Within HSE03, a two-dimensional crystal of MoTaS₂Te₂ (Pm) (layer number N = 1) is found to have a density of states within about 0.2 eV of the Fermi level of 0.399 states/eV per atom.
A (100) film of LaAg2Zn2 (about 8 Å thick (on the ordered crystal's own axes), with Au for the outermost Ag) was studied in DFT (PBEsol), where its density of states within about 0.2 eV of the Fermi level equals 0.615 states/eV per atom.
Within TPSS, anti-CdCl2-type Cs₂O (112̄0) (slab thickness = 12.4 Å) is found to have an electron affinity of 1.1 eV. As measured, Cs2O (R-3m) has an electron affinity of 0.6 eV.
Y₄C₂Te (P2₁/m) was studied in vdW-DF2, where its density of states within about 0.4 eV of the Fermi level equals 0.508 states/eV per atom.
Within DFT (r2SCAN), the (11-20) surface of La4Au2Ag3 (P-3m1) (10.2 Å film) is found to have a work function of 3.0 eV.
Zn on the Sn site in SnZr₅Ge₂ (Fmmm) (1 out of 4) was studied in DFT (r2SCAN), where its density of states within about 0.4 eV of the Fermi level equals 0.930 states/eV per atom.
A (100) film of HfO2 (about 7 Å thick, with S for the outermost O) was studied in DFT (PBEsol), where its mean distance to the nearest neighbour equals 2.168 Å, its height between the outermost atoms equals 7.287 Å and its distance from a replaced site to the nearest atom of the rest of the film equals 2.507 Å.
Within DFT (PBEsol), a (101̄0)-oriented film of Ga₃Pt₂Sc₃ (roughly 12 angstroms thick, using the ordered phase's crystallographic axes, outermost platinum atoms replaced by iridium) is found to have a mean distance to the nearest neighbour of 2.661 Å, a height between the outermost atoms of 10.59 Å and a distance from a replaced site to the nearest atom of the rest of the film of 2.587 Å.
As on the O site (site 4 of 4) in Ga₄SrO₇ (C2/c) (1 out of 14) was studied in r2SCAN+D4, where its net spin moment of the cell equals 1 μB and its largest spin moment on one atom equals 0.357 μB.
Within HSE12s, Mn on the Ti site in GaTi₂N (P6₃/mmc) (1 out of 16) is found to have a density of states within about 0.4 eV of the Fermi level of 0.283 states/eV per atom, a spin polarisation near the Fermi level of -9.04 %, a net spin moment of the cell of 4.229 μB and a largest spin moment on one atom of 4.127 μB.
Within DFT (PBEsol), NbRuCu4 (F-43m) is found to have a density of states within about 0.4 eV of the Fermi level of 0.599 states/eV per atom, a shear modulus (Hill average) of 86.45 GPa, a Young's modulus (Hill average) of 229.0 GPa, an elastic constant C11 of 360.0 GPa, an elastic constant C12 of 146.2 GPa and an elastic constant C44 of 74.98 GPa.
Within DFT (r2SCAN), ZnNi₂Co (101̄0) (R3̄m) (slab thickness = 5.8 Å) is found to have a work function of 4.6 eV.
Within DFT (PBEsol), Ir₄TiSc₃ (110) (P4/mmm) (slab thickness = 4.4 Å) is found to have a work function of 4.0 eV.
Within r2SCAN+D3(BJ)-ATM, Zn₃Mg₄ (0001) (P6₃/m) (slab thickness = 9.2 Å) is found to have a density of states within about 0.2 eV of the Fermi level of 0.322 states/eV per atom.
Within DFT (r2SCAN), Fe₄MoNb₃Ti₄ (P2/m) is found to have a volume of 15 Å³/atom.
Within DFT (r2SCAN), a (110) film of Y2ZnIn (about 10 Å thick) is found to have a work function of 3.7 eV.
A neutral Al vacancy (site 3 of 3) in Ba2GaAl4Si3 (P-4m2) (40-atom cell) was studied in DFT (r2SCAN), where its mean outward shift of the defect site's first shell of neighbours equals 0.051 Å and its largest shift of a host atom equals 0.110 Å.
Ga₄PdPtSc₂ (010) (Amm2) (slab thickness = 6.3 Å) was studied in DFT (PBEsol), where its density of states within about 0.2 eV of the Fermi level equals 0.754 states/eV per atom.
Within DFT (r2SCAN), MgHf2Ni4Al (P-3m1) is found to have a formation energy of -0.5 eV/atom.
Within hybrid DFT (HSE06), Ni₆HfGe₆ (101̄1) (P6/mmm) (slab thickness = 11.4 Å) (remark: doubtful: it includes the strain energy of another functional's geometry) is found to have a surface energy of 1.4 J/m2.
Within DFT (PBEsol), Zn₂CdRb₂O₄ (C2/m) is found to have a calculated band gap of 1.2 eV.
Within hybrid DFT (HSE06), Ni₈Ir₂Fe (001) (C2/m) (slab thickness = 10.9 Å) (remark: doubtful: the run may have ended in a false, metastable or unconverged electronic or spin state) is found to have a density of states within about 0.2 eV of the Fermi level of 0.219 states/eV per atom and a spin polarisation near the Fermi level of 7.56 %.
The (001) surface of PbF3 (Fm-3m) (18.0 Å film) was studied in mTASK, where its electron affinity equals 5.1 eV.
Within BEEF-vdW, Cu₂AgRu (112̄0) (P3m1) (slab thickness = 5.3 Å) is found to have a work function of 4.5 eV.